Computed values

We ran CHGNet 0.3.0 (machine-learned potential) on a (110) slab of cadmium(II) telluride (CdTe) (t_film = 9.2 Å) and found that its surface formation energy is 0.07 J m-2.

We ran PBE on trigonal Al1 C1 Mo4 P2 (P-3m1, #164) and found that its cell parameter a is 3.116 angstrom and its unit-cell edge length c is 13.44 angstrom.

When a neutral F interstitial in Na2Li4CdCl8 (I4/mmm) (30-atom cell) is calculated with PBE, the maximum atomic displacement in the host lattice is 0.761 angstrom.

When the Cd_{Al} defect (site 5 of 8) in trigonal Al8 S3 Se5 (P3m1, #156) (1 out of 24) is calculated with r²SCAN+D3(BJ) (remark: doubtful), the net μ_spin per cell is 1 μ_B.

When tetragonal Ag1 In4 Ni1 (I422, #97) is calculated with PBE, the ρ is 8.200 g/cm3, the nearest-neighbor distance averaged over all atoms is 2.856 angstrom, the average bond length from Ag to its 10 closest atoms is 2.868 angstrom and the average bond length from Ni to its 10 closest atoms is 2.868 angstrom.

We ran mBJ on SnSi5 (C2/m) and found that its theoretical maximum gap around the Fermi energy is 0.637 eV and its theoretical electronic gap between occupied and empty levels is 0.637 eV.

When tetragonal Br1 Cs2 I1 (P4/mmm, #123) is calculated with PBEsol, the conduction-band effective mass is 0.28 m0.

We ran r²SCAN on SnSi2CGe2 (Cm) and found that its cell parameter a is 16.66 angstrom, its b lattice parameter is 3.732 angstrom, its unit-cell edge length c is 7.607 angstrom and its lattice angle β of the conventional cell is 103.0 deg.